Simulation summary

PET-OMat-S (machine-learned potential) run on ScIn2AlN4 in #12 finished: formation energy = -0.56 eV per atom
SCAN run on NiSe6IBr in #1 (remark: doubtful: it includes the strain energy of another functional's geometry) finished: formation energy = -0.16 eV per atom
SevenNet-l3i5 (machine-learned potential) run on YTiNi4Ga2 in P-6m2 finished: formation energy = -0.55 eV per atom
WC run on InGaAl2Sb4 in #8 finished: formation energy = -0.12 eV per atom
r²SCAN+D3(BJ) run on SrBaMgPAs in #36 finished: formation energy = -1.24 eV per atom
SCAN+rVV10 run on InGa3P3As in #156 finished: formation energy = -0.36 eV per atom
AM05 run on PbYAgS2Se in #63 (remark: doubtful: it includes the strain energy of another functional's geometry) finished: formation energy = -1.02 eV per atom
DFT-HSE06 run on Mo2Ir in I4/mmm (remark: doubtful: it includes the strain energy of another functional's geometry) finished: formation energy = -0.12 eV per atom
DFT-r2SCAN run on SrMgYWO6 in Cm finished: formation energy = -2.88 eV per atom
DFT (LDA) run on NaGaSnO4 in #82 (remark: doubtful: it relaxed to a cell whose proportions differ from the given one's by over 8%) finished: formation energy = -1.87 eV per atom
AM05 run on Hg2Zn3S3Se2 in R3m finished: formation energy = -0.48 eV per atom
DFT (LDA) run on Ni3Sn in #194 finished: formation energy = -0.14 eV per atom; vs experiment: formation enthalpy = -97.3 kJ/mol, or -0.252 eV/atom (298 K)
optB88-vdW run on HfZr3Ga4 in #8 (remark: doubtful: it includes the strain energy of another functional's geometry) finished: formation energy = -0.60 eV per atom
vdW-DF3-opt1 run on Na2CdSnS4 in #82 finished: formation energy = -0.88 eV per atom
r²SCAN-L run on Ta3Pd in #223 finished: formation energy = -0.12 eV per atom
DFT-r2SCAN run on Cs2CdO2 in #139 finished: formation energy = -1.21 eV per atom